C13H19F2NO5 (P-1) was studied in r2SCAN+rVV10, where its per-atom electron population of the occupied C(2p) states equals 2.7, its barycentre of the filled part of the C 2p band referenced to the valence band edge E_v equals -4.76 eV, its per-atom electron population of the occupied H(1s) states equals 0.7, its barycentre of the filled part of the H 1s band referenced to the valence band edge E_v equals -5.19 eV, its per-atom electron population of the occupied O(2p) states equals 4.6 and its barycentre of the filled part of the O 2p band referenced to the valence band edge E_v equals -3.85 eV.
Within r2SCAN meta-GGA, ScSnF7 (P21) is found to have a per-atom electron population of the occupied Sc(3d) states of 0.9, a barycentre of the filled part of the Sc 3d band referenced to the valence band edge E_v of -2.69 eV, a per-atom electron population of the occupied Sn(5s) states of 0.5, a barycentre of the filled part of the Sn 5s band referenced to the valence band edge E_v of -5.92 eV, a per-atom electron population of the occupied Sn(5p) states of 0.6 and a barycentre of the filled part of the Sn 5p band referenced to the valence band edge E_v of -3.46 eV.
SAt2O6 (C2/c, No. 15) was studied in r2SCAN+rVV10, where its per-atom electron population of the occupied S(3p) states equals 1.2, its barycentre of the filled part of the S 3p band referenced to the valence band edge E_v equals -7.20 eV, its per-atom electron population of the occupied At(6p) states equals 3.2, its barycentre of the filled part of the At 6p band referenced to the valence band edge E_v equals -2.96 eV, its per-atom electron population of the occupied O(2p) states equals 4.8 and its barycentre of the filled part of the O 2p band referenced to the valence band edge E_v equals -3.75 eV.
lanthanum nickel silver phosphide (LaNiAgP2) (P4/nmm, No. 129) was studied in r2SCAN meta-GGA, where its per-atom electron population of the occupied La(5d) states equals 2.2, its per-atom electron population of the occupied La(4f) states equals 0.2, its occupied La 4f band center relative to the Fermi level equals -2.17 eV, its per-atom electron population of the occupied Ni(3d) states equals 8.8, its occupied Ni 3d band center relative to the Fermi level equals -2.69 eV and its per-atom electron population of the occupied Ag(4d) states equals 9.8.
SrTiGeO5 (C2/c, No. 15) was studied in r2SCAN meta-GGA, where its per-atom electron population of the occupied O(2p) states equals 5.0 and its barycentre of the filled part of the O 2p band referenced to the valence band edge E_v equals -2.03 eV.
Within r2SCAN meta-GGA, Cu2InGaSe4 (I-42m) is found to have a per-atom electron population of the occupied Cu(3d) states of 9.8, a barycentre of the filled part of the Cu 3d band referenced to the valence band edge E_v of -1.87 eV, a per-atom electron population of the occupied In(5s) states of 1.1, a barycentre of the filled part of the In 5s band referenced to the valence band edge E_v of -6.66 eV, a per-atom electron population of the occupied In(5p) states of 1.5 and a per-atom electron population of the occupied Ga(4s) states of 1.1.
C16H10AgClN2O4 (Pc, No. 7) was studied in r2SCAN+rVV10, where its per-atom electron population of the occupied N(2p) states equals 3.5, its barycentre of the filled part of the N 2p band referenced to the valence band edge E_v equals -5.02 eV, its per-atom electron population of the occupied H(1s) states equals 0.7, its barycentre of the filled part of the H 1s band referenced to the valence band edge E_v equals -5.78 eV, its per-atom electron population of the occupied Cl(3p) states equals 1.4 and its barycentre of the filled part of the Cl 3p band referenced to the valence band edge E_v equals -8.21 eV.
Within r2SCAN meta-GGA, YSc2 intermetallic (R-3m, No. 166) is found to have a per-atom electron population of the occupied Y(4d) states of 2.3, an occupied Y 4d band center relative to the Fermi level of -1.05 eV, a per-atom electron population of the occupied Sc(3d) states of 1.8 and an occupied Sc 3d band center relative to the Fermi level of -0.85 eV.
silver lead oxide (Ag2PbO2) (C2/c, No. 15) was studied in r2SCAN meta-GGA, where its per-atom electron population of the occupied O(2p) states equals 5.0 and its barycentre of the filled part of the O 2p band referenced to the valence band edge E_v equals -3.25 eV.
Within r2SCAN+rVV10, C28H24N8O10Zn (P-1, No. 2) is found to have a per-atom electron population of the occupied Zn(3d) states of 10, a barycentre of the filled part of the Zn 3d band referenced to the valence band edge E_v of -4.50 eV, a per-atom electron population of the occupied C(2p) states of 2.6, a barycentre of the filled part of the C 2p band referenced to the valence band edge E_v of -5.43 eV, a per-atom electron population of the occupied O(2p) states of 4.8 and a barycentre of the filled part of the O 2p band referenced to the valence band edge E_v of -4.11 eV.
Within r2SCAN+rVV10, BaAg2SbSe4 (I222, No. 23) is found to have a per-atom electron population of the occupied Ag(4d) states of 9.8, an occupied Ag 4d band center relative to the Fermi level of -4.26 eV, a per-atom electron population of the occupied Ba(5p) states of 6.0, an occupied Ba 5p band center relative to the Fermi level of -13.57 eV, a per-atom electron population of the occupied Sb(5s) states of 1.8 and an occupied Sb 5s band center relative to the Fermi level of -9.80 eV.
cobalt platinum tin oxide (CoPtSnO6) (P4_2nm, No. 102) was studied in r2SCAN+U, where its per-atom electron population of the occupied Sn(5p) states equals 0.8, its occupied Sn 5p band center relative to the Fermi level equals -4.70 eV, its per-atom electron population of the occupied O(2p) states equals 5.0 and its occupied O 2p band center relative to the Fermi level equals -3.35 eV.
Cs2TlAsBr6 (Fm-3m, No. 225) was studied in r2SCAN+rVV10, where its per-atom electron population of the occupied Cs(5p) states equals 6.0, its barycentre of the filled part of the Cs 5p band referenced to the valence band edge E_v equals -8.69 eV, its per-atom electron population of the occupied Tl(6s) states equals 1.9, its barycentre of the filled part of the Tl 6s band referenced to the valence band edge E_v equals -4.89 eV, its per-atom electron population of the occupied Tl(6p) states equals 1.1 and its per-atom electron population of the occupied As(4s) states equals 2.0.
ZrAgSn intermetallic (P6_3mc, No. 186) was studied in r2SCAN meta-GGA, where its per-atom electron population of the occupied Sn(5p) states equals 3.2 and its occupied Sn 5p band center relative to the Fermi level equals -3.33 eV.
Mg5Ga4Al intermetallic (P4/mmm, No. 123) was studied in r2SCAN meta-GGA, where its per-atom electron population of the occupied Ga(4s) states equals 1.5, its occupied Ga 4s band center relative to the Fermi level equals -6.07 eV, its per-atom electron population of the occupied Ga(4p) states equals 2.8, its occupied Ga 4p band center relative to the Fermi level equals -3.15 eV, its per-atom electron population of the occupied Al(3p) states equals 2.8 and its occupied Al 3p band center relative to the Fermi level equals -3.09 eV.
Within r2SCAN meta-GGA, yttrium iridium silicide (Y2Ir3Si) (P6_3/mmc, No. 194) is found to have a per-atom electron population of the occupied Y(4d) states of 2.2, an occupied Y 4d band center relative to the Fermi level of -2.80 eV, a per-atom electron population of the occupied Ir(5d) states of 8.0, an occupied Ir 5d band center relative to the Fermi level of -2.92 eV, a per-atom electron population of the occupied Si(3p) states of 2.8 and an occupied Si 3p band center relative to the Fermi level of -4.39 eV.